First-principles data

When TiHf2Si3C6 (P31m, trigonal) is calculated with vdW-DF-cx, the mean atomic volume is 13 Å^3/atom.